First-principles data

Compound	Symmetry	System	Theory	Remark	E_vac − E_CBM [eV]
HgZn2S2Se (11-20)	P3m1	d_slab = 4.0 Å	DFT (r2SCAN)	-	3.78
Ba2Ca2SbBiS (100)	I4mm	d_slab = 10.4 Å	HSEsol	-	1.82
ordered Cd0.5Hg0.5Te	P2_1/c	freestanding sheet, 1 monolayer	r2SCAN+D3(BJ)	-	4.11
AgInSe2 (silver indium selenide)	-	(11-20)-oriented slab, ~9 Å thick, indexed on the ordered crystal's axes, outermost Se replaced by Te	HISS	-	4.36
ScTeI	-	S substitutional on Te (S_{Te}) in a sheet, substitution level 1/12	r2SCAN+rVV10	doubtful	4.39
YO2 (010)	C2/m	d_slab = 7.4 Å	HISS	-	1.02
Cu2SiS3	-	(010) film, about 11 Å thick (on the ordered crystal's own axes)	TASK	-	3.75
ZnWN2 (11-20)	P6_3/mmc	d_slab = 5.8 Å	DFT (r2SCAN)	-	3.67
ordered Cd0.5Hg0.5S	-	(100)-oriented slab, ~10 Å slab cut parallel to {110} of the cubic parent structure, with Se occupying the outermost S sites	DFT (r2SCAN)	-	4.53
Rb2CdSnTe4 (100)	I-42m	d_slab = 8.8 Å	HISS	-	3.69
Sr2CoCuP2 (11-20)	P-6m2	d_slab = 3.9 Å	DFT (r2SCAN)	-	2.36
Al3BN2P2 (11-20)	P3m1	d_slab = 8.2 Å	vdW-DF-cx	-	3.67
SrAgP (11-20)	P6_3/mmc	d_slab = 8.7 Å	DFT (LDA)	-	3.15
Cd3SSeTe (010)	Cc	d_slab = 7.5 Å	hybrid DFT (HSE06)	-	3.89
Ta3Zn2N (001)	P4_132	d_slab = 5.2 Å	DFT (r2SCAN)	-	3.86
HfPt3S8	C2/m	freestanding sheet, 1 monolayer	r2SCAN+D3(BJ)	-	5.17